Task: estimate the revPBE result for iron(III) oxychloride (FeOCl) (Pmmn, orthorhombic) (remark: it relaxed far from the starting structure; from a calculation that gave no moduli).
Answer: C11 89.4 GPa, C12 37.9 GPa, C13 0.2 GPa, C33 0.7 GPa, C44 -0.2 GPa and C66 35.7 GPa